Task: estimate the r2SCAN result for Pd replacing Mg in MgZnO2 (Pmc21, No. 26) (atomically ordered alloy) (remark: the spin is unsure).
Answer: Pd local moment for q = 0 (PAW sphere) 1.28 μB and Pd local moment for q = -1 (PAW sphere) 0.67 μB